boron diffusion along the (10-12)[1-210] symmetric tilt grain boundary in hexagonal close-packed ruthenium / PBEsol (remark: the same calculation in r2SCAN missed its lab check) / segregation energy from its most stable site in bulk Ru (negative if bound): -1.01 eV